monoclinic Ca4InGe4 (100) surface [C2/c, #15], terminated by Ca over Ge
functional: r²SCAN
work function: 3.38 eV

tetragonal Zr8Si (101) surface [I4/mmm, #139], terminated by 3 Zr over 3 Zr
functional: r²SCAN
work function: 3.47 eV

V3Al2C [P4132], (111) surface, ending in 3 V over 3 Al
functional: r²SCAN
work function: 4.14 eV

tetragonal Ti2Cu3 (101) surface [I4/mmm, #139], terminated by a half layer of Cu over Ti
functional: r²SCAN
work function: 4.01 eV

Sr7Nb6O21 [R-3], (01-12) surface, ending in O (out of 3 O) over Nb and 2 O
functional: r²SCAN
work function: 2.48 eV

MgIn2N2 [R-3m], (10-11) surface, ending in In over N
functional: r²SCAN
work function: 4.44 eV

orthorhombic Sr2In3Bi3 (001) surface [Pmmm, #47], terminated by InBi over In
functional: r2SCAN+rVV10
work function: 4.39 eV

La3Pd4Ge4 [Immm], (100) surface, ending in La3Pd4Ge4 over La3Pd4Ge4
functional: r²SCAN
work function: 3.70 eV

Heusler Co2VSn (111) surface, terminated by a half layer of V over Co
functional: r²SCAN
work function: 3.34 eV

HoCo2In [Pmma], (100) surface, ending in Co over HoCoIn
functional: r²SCAN
work function: 4.05 eV

hexagonal SrInSn (10-14) surface [P6_3/mmc, #194], terminated by In over Sn, Sn, In and 4 Sr
functional: r²SCAN
work function: 3.78 eV

tetragonal Sc3Pt2Au (100) surface [P4/mmm, #123], terminated by 3 Sc over Pt2Au
functional: r²SCAN
work function: 3.63 eV

orthorhombic La2Ir3Sb4 (100) surface [Pnma, #62], terminated by Sb over Sb and Ir
functional: r²SCAN
work function: 4.62 eV

ω-Ti (10-10) surface, terminated by a half layer of Ti over Ti
functional: r²SCAN
work function: 3.95 eV
lab value: Ti (P63/mmc): work function = 4.1 eV (approximate value, photoelectric threshold)

CdSnSbP [Cc], (11-1) surface, ending in half a plane of Sb over Sn, Sb and Sn
functional: r2SCAN+rVV10
work function: 4.27 eV

hexagonal YNi4B (10-10) surface [P6/mmm, #191], terminated by Y2Ni2 over NiB
functional: r²SCAN
work function: 3.86 eV